Simulation summary

[PBEsol] GeTiO4 (space group Cmmm), (100) surface, 9.6 Å film: surface energy = 0.76 J/m2
[PBEsol] orthorhombic PdNiGe (space group Pmn2_1): energy of formation = -0.39 eV/atom
[rev-vdW-DF2] monoclinic PbSnS2 (space group P2_1/m), two-dimensional structure, 1L: hole mass (harmonic mean over directions) = 0.247 m_e
[PBEsol] (010)-oriented monoclinic Sn2SiGe3 surface (space group Cm), H-terminated 4.2 Å slab: ionization energy = 4.92 eV